Calculated properties

compound; space group; case; theory; remark; ¹³C hyperfine tensor eigenvalue with the smallest absolute value [MHz]; principal ¹³C hyperfine coupling constant of intermediate magnitude [MHz]; A(¹³C) principal value (largest in magnitude) [MHz]; part of the ¹³C hyperfine constant a_iso due to core-electron spin polarization [MHz]
carbon (C); Fd-3m; substitutional platinum, charge +1, spin 1/2, about C3v symmetry, nucleus: C with 4 C at 1.52 to 1.54 Å, 3.65 Å from the atom with the most spin, mean of 3 alike; HSE06 hybrid DFT; -; 5.85; 5.94; 9.50; -0.93
3C-carborundum; F-43m; boron–phosphorus defect pair (B_C–P_Si), 3C polytype, charge +1, spin 1/2, about Cs symmetry, nucleus: C with 4 Si at 1.88 to 1.89 Å, 3.08 Å from the atom with the most spin, mean of 2 alike; HSE06 hybrid DFT; probably depends on the cell's size; -0.02; -0.43; 7.13; -2.72